Calculated properties

hydroxylated monoclinic HfO2(-111) surface (2.3 terminal OH/nm², 2.3 bridging OH/nm²), P atom (in Cl2P; bonded to 2 Cl, and to O of the surface) of reacted PCl3 (split into Cl2P (on Hf and O) and Cl (on Hf)), adsorbed at an areal density of 0.76/nm²
functional: PBEsol ΔSCF on r2SCAN+rVV10 geometries
remark: not checked against measurements; other products may be lower
core-level P 2p3/2 binding-energy shift (relative to P bonded to 3 Cl in gaseous PCl3): -2.05 eV

bare C54-TiSi2(001), P atom (bonded to 3 Cl, and to Ti of the surface) of intact adsorbed PCl3, coverage 0.64 per nm²
functional: r2SCAN ΔSCF on r2SCAN+rVV10 geometries
remark: not checked against measurements; the thin slab distorts; the surface is metastable, as it has a lower form; at best metastable, as a reacted form is lower
core-level P 2p3/2 binding-energy shift (relative to P bonded to 3 Cl in gaseous PCl3, after adding the adsorbate-free surface's work function): -4.15 eV
initial-state part of the P 2p3/2 shift (relative to P bonded to 3 Cl in gaseous PCl3, after adding the adsorbate-free surface's work function): -0.46 eV
final-state (screening) part of the P 2p3/2 shift (relative to P bonded to 3 Cl in gaseous PCl3, after adding the adsorbate-free surface's work function): -3.69 eV

bare Si0.5Ge0.5(100), with buckled dimers (p(2×2)), P atom (bonded to 3 H, and to Si of the surface) of intact adsorbed PH3, coverage 0.82 per nm²
functional: HSE06 ΔSCF on r2SCAN+rVV10 geometries
remark: not checked against measurements; one random arrangement of the alloy
core-level P 2p3/2 binding-energy shift (relative to P bonded to 3 H in gaseous PH3): -0.20 eV